crystal	symmetry	method	remark	enthalpy of formation [eV/atom]	measured
AlTaNi$_{2}$	P4/mmm, tetragonal	SevenNet-l3i5 (machine-learned potential)	-	-0.42	-
CsNbCl6	F-43m	MS-B86bl	-	-1.49	-
HfSnMnN	Cmcm, orthorhombic	r²SCAN+rVV10	-	-0.03	-
SrVAsO$_{6}$	P312, trigonal	r2SCAN meta-GGA	-	-2.37	-
TeAsBr	C2/m, monoclinic	PET-OMat-S+D3(BJ) (machine-learned potential)	-	-0.34	-
In$_{2}$AlP$_{2}$As	Cm, monoclinic	revTPSS	doubtful: it includes the strain energy of another functional's geometry	-0.28	-
SrRh$_{2}$Se$_{6}$	P-31m, trigonal	r²SCAN-L	-	-0.60	-
ordered Ba$_{0.5}$Ca$_{0.5}$LiBi$_{2}$	Imma, orthorhombic	BEEF-vdW	doubtful: it includes the strain energy of another functional's geometry	-0.52	-
AgPS$_{2}$	P4mm, tetragonal	GAM	-	0.17	-
VPtSSe3	P3m1	rVV10	-	-0.52	-
LiNbO$_{3}$	R3m, rhombohedral	MACE-MPA-0 (machine-learned potential)	-	-2.56	LiNbO3 (R3c): formation enthalpy = -1338 kJ/mol
BaIrSiO$_{6}$	P312, trigonal	r2SCAN meta-GGA	-	-2.05	-
WNi$_{3}$	P4/mmm, tetragonal	r2SCAN meta-GGA	-	0.11	-
Ir$_{7}$Ni$_{3}$	C2/m, monoclinic	SevenNet-0 (machine-learned potential)	-	0.02	-
Co3Ge	P63/mmc	vdW-DF-cx	doubtful: it includes the strain energy of another functional's geometry	-0.09	-
Mn$_{3}$FeZn$_{2}$Al$_{2}$	Fmmm, orthorhombic	optPBE-vdW	-	-0.11	-